- Cd₂PbSSe₃Zn (Pm): AM05 (remark: doubtful: it includes the strain energy of another functional's geometry) ΔE_mix vs. Pmm2 PbCd₃SSe₃ and Pmm2 PbZn₃SSe₃ 1.234 meV atom⁻¹